First-principles data

compound; space group; system; functional; remark; theoretical band-gap energy [eV]; experimental value
ZnIn5; Pmma; -; DFT (LDA); -; 0.00; -
Al2In3PSb4; C2; (001)-plane biaxial strain: -3%; evGW@r²SCAN; -; 1.14; -
Ti2HfSe6; C2/m; -; mBEEF; -; 0.15; -
hexagonal C40 TiSi2; -; -; r²SCAN+D3(BJ); -; 0.00; TiSi2 (face-centred orthorhombic, Fddd): band gap 0 eV (a metal, no gap)
InCa2; Cmcm; external pressure of 1.5 GPa; DFT-HSE06; -; 0.00; -
L10 IrTi; -; -0.8% uniaxial deformation along [001]; DFT-PBEsol; -; 0.00; unstrained IrTi (phase not stated): band gap 0 eV (a metal, no gap)
AlInAs2; P3m1; (11-20)-plane biaxial strain: -1%; LAK; -; 1.28; -
Cs4Au2PAs; Amm2; -; DFT-PBEsol; -; 0.71; -
Cl; Cmce; external pressure of 6 GPa; RS-DDH; -; 4.43; -
Ag5Ca4Sr; P4/mmm; -; mTASK; -; 0.00; -
Ga3Co2; P-3m1; -; DFT-r2SCAN; -; 0.00; -
HgBr; I4/mmm; -; rev-vdW-DF2; -; 1.73; -
PdTeSe; Pmn2_1; -; WC; -; 0.00; -
Pd2Ti2ZrHf; I4/mmm; I4/mmm ordering, 100% unlike pairs; DFT-r2SCAN; -; 0.00; -
GaAsO4; P21/c; on the lattice of ScAsO4; TASK; -; 1.29; -
SrAg2SiO3Se; P1; -; DFT-HSE06; doubtful; 2.10; -
Ca3CePd4; P4/mmm; -; DFT-PBEsol; -; 0.00; -
NiCo; Pm-3m; -; r²SCAN+SOC; -; 0.00; -
Li2MoF6; P312; -1.5% biaxial strain in the (0001) plane; DFT-PBEsol; -; 0.00; -
CrZrTaC3; Imm2; -; DFT-PBEsol; -; 0.00; -
Ge3SiC4; P-6m2; under uniaxial strain of +2% in the [11-20] direction, other dimensions fixed; GFN1-xTB (tight binding); doubtful: it relaxed to a cell whose proportions differ from the given one's by over 8%; 1.84; -
Al5GaP5As; P3m1; (0001)-plane biaxial strain: -1.2%; DFT (LDA); -; 1.02; -
SrH4O2Br2; C2/m; -; DFT-HSE06; -; 6.13; -
KSeO4; P-1; -; DFT-HSE06; -; 5.40; -